DFT results

[DFT-LDA] monoclinic GaAl4P2N3 [C2, No. 5] (remark: doubtful: it includes the strain energy of another functional's geometry): energy of mixing ΔE_mix (reference states: GaAl4P5 and GaAl4N5, both in space group I-4) = 160.1 meV atom⁻¹